First-principles data

Crystal  Space group  System  Functional  Surface energy [J/m²]
Li4O5Se(110) surface  C2/c, monoclinic  top layer Li, then O  r2SCAN meta-GGA  0.9